DFT results

Crystal	Symmetry	Method	Result
K(H3PO4)(H2PO4)	P21/c	r2SCAN	maximum phonon frequency 3187 cm⁻¹; highest LO phonon frequency at Γ 3187 cm⁻¹; average phonon frequency ⟨ω⟩ 815 cm⁻¹; Debye temperature from the mean lattice vibrational frequency 1564 K; width of the largest phonon bandgap 672 cm⁻¹; vibrational energy at 0 K 151.6 meV per atom
Ag3 Ga2 In1 Se6	I4̄, #82	r2SCAN+rVV10	maximum phonon frequency 260 cm⁻¹; highest LO phonon frequency at Γ 260 cm⁻¹; average phonon frequency ⟨ω⟩ 134 cm⁻¹; Debye temperature from the mean lattice vibrational frequency 258 K; width of the largest phonon bandgap 9 cm⁻¹; vibrational energy at 0 K 25.0 meV per atom
F3 Mn1 Na1	Pnma, #62	r2SCAN+U	maximum phonon frequency 494 cm⁻¹; highest LO phonon frequency at Γ 494 cm⁻¹; average phonon frequency ⟨ω⟩ 226 cm⁻¹; Debye temperature from the mean lattice vibrational frequency 433 K; width of the largest phonon bandgap 20 cm⁻¹; vibrational energy at 0 K 42.0 meV per atom
Bi1 Cl1 Se1	Pnma, #62	r2SCAN+rVV10	maximum phonon frequency 219 cm⁻¹; highest LO phonon frequency at Γ 219 cm⁻¹; average phonon frequency ⟨ω⟩ 123 cm⁻¹; Debye temperature from the mean lattice vibrational frequency 235 K; width of the largest phonon bandgap 0 cm⁻¹; vibrational energy at 0 K 22.8 meV per atom
Se2 Sr3 Te1	P3̄m1, #164	r2SCAN+rVV10	maximum phonon frequency 194 cm⁻¹; highest LO phonon frequency at Γ 194 cm⁻¹; average phonon frequency ⟨ω⟩ 112 cm⁻¹; Debye temperature from the mean lattice vibrational frequency 215 K; width of the largest phonon bandgap 0 cm⁻¹; vibrational energy at 0 K 20.9 meV per atom
Ag2 Cl6 Ir1 K1	R3̄, #148	r2SCAN+rVV10	maximum phonon frequency 326 cm⁻¹; average phonon frequency ⟨ω⟩ 154 cm⁻¹; Debye temperature from the mean lattice vibrational frequency 296 K; width of the largest phonon bandgap 78 cm⁻¹; vibrational energy at 0 K 28.7 meV per atom; c_v at 298 K 0.356 J/(g K)
Cu1 P3 Si2	Cc, #9	r2SCAN	maximum phonon frequency 535 cm⁻¹; highest LO phonon frequency at Γ 535 cm⁻¹; average phonon frequency ⟨ω⟩ 305 cm⁻¹; Debye temperature from the mean lattice vibrational frequency 585 K; width of the largest phonon bandgap 26 cm⁻¹; vibrational energy at 0 K 56.7 meV per atom
Co1 F4 Mg1	I4₁md, #109	r2SCAN+U	maximum phonon frequency 572 cm⁻¹; highest LO phonon frequency at Γ 572 cm⁻¹; average phonon frequency ⟨ω⟩ 297 cm⁻¹; Debye temperature from the mean lattice vibrational frequency 571 K; width of the largest phonon bandgap 0 cm⁻¹; vibrational energy at 0 K 55.3 meV per atom
RbLuO2	R-3m	r2SCAN	maximum phonon frequency 519 cm⁻¹; highest LO phonon frequency at Γ 501 cm⁻¹; average phonon frequency ⟨ω⟩ 245 cm⁻¹; Debye temperature from the mean lattice vibrational frequency 469 K; width of the largest phonon bandgap 39 cm⁻¹; vibrational energy at 0 K 45.5 meV per atom
F1 O3 Ta1 Zn1	P1̄, #2	r2SCAN	maximum phonon frequency 1015 cm⁻¹; highest LO phonon frequency at Γ 1015 cm⁻¹; average phonon frequency ⟨ω⟩ 343 cm⁻¹; Debye temperature from the mean lattice vibrational frequency 659 K; width of the largest phonon bandgap 112 cm⁻¹; vibrational energy at 0 K 63.9 meV per atom
C1 Cs1 N5	P2₁/c, #14	r2SCAN	maximum phonon frequency 1499 cm⁻¹; average phonon frequency ⟨ω⟩ 632 cm⁻¹; Debye temperature from the mean lattice vibrational frequency 1213 K; width of the largest phonon bandgap 174 cm⁻¹; vibrational energy at 0 K 117.6 meV per atom; c_v at 298 K 0.444 J/(g K)
Co1 Cr2 S3 Se1	Imm2, #44	r2SCAN	maximum phonon frequency 383 cm⁻¹; highest LO phonon frequency at Γ 379 cm⁻¹; average phonon frequency ⟨ω⟩ 233 cm⁻¹; Debye temperature from the mean lattice vibrational frequency 447 K; width of the largest phonon bandgap 7 cm⁻¹; vibrational energy at 0 K 43.4 meV per atom
titanite-type NaTiO(PO₄)	-	r2SCAN	maximum phonon frequency 1143 cm⁻¹; highest LO phonon frequency at Γ 1140 cm⁻¹; average phonon frequency ⟨ω⟩ 453 cm⁻¹; Debye temperature from the mean lattice vibrational frequency 869 K; width of the largest phonon bandgap 84 cm⁻¹; vibrational energy at 0 K 84.2 meV per atom
alpha-NaFeO₂	-	r2SCAN+U	maximum phonon frequency 586 cm⁻¹; highest LO phonon frequency at Γ 578 cm⁻¹; average phonon frequency ⟨ω⟩ 326 cm⁻¹; Debye temperature from the mean lattice vibrational frequency 626 K; width of the largest phonon bandgap 0 cm⁻¹; vibrational energy at 0 K 60.7 meV per atom
F1 O3 Se1 Y1	P2₁/m, #11	r2SCAN	maximum phonon frequency 904 cm⁻¹; highest LO phonon frequency at Γ 904 cm⁻¹; average phonon frequency ⟨ω⟩ 326 cm⁻¹; Debye temperature from the mean lattice vibrational frequency 625 K; width of the largest phonon bandgap 108 cm⁻¹; vibrational energy at 0 K 60.6 meV per atom
C2 Mg1 Na2 O6	R3̄, #148	r2SCAN	maximum phonon frequency 1592 cm⁻¹; highest LO phonon frequency at Γ 1592 cm⁻¹; average phonon frequency ⟨ω⟩ 528 cm⁻¹; Debye temperature from the mean lattice vibrational frequency 1013 K; width of the largest phonon bandgap 301 cm⁻¹; vibrational energy at 0 K 98.2 meV per atom